Within r2SCAN meta-GGA, Dy3CuGeS7 (space group P6_3) is found to have an atomic volume of 20 Å3/atom. Within r2SCAN meta-GGA, Ti3Nb (space group P6_3/mmc) is found to have an atomic volume of 18 Å3/atom. Within r2SCAN meta-GGA, V3Mn2Fe (space group P4/mmm) is found to have an atomic volume of 13 Å3/atom. Within r2SCAN meta-GGA, Li3CuB3O7 (space group P-1) is found to have an atomic volume of 10 Å3/atom. Within r2SCAN meta-GGA, Ca2(OH)2BrCl (space group P3m1) is found to have an atomic volume of 17 Å3/atom. Y6P2Se3S (space group C2/m) was studied in r2SCAN meta-GGA, where its atomic volume equals 23 Å3/atom. C12H12Cl2N2O4S (space group P-1) was studied in r2SCAN+rVV10, where its atomic volume equals 10 Å3/atom. Sc5MnCo6 (space group Immm) was studied in r2SCAN meta-GGA, where its atomic volume equals 15 Å3/atom.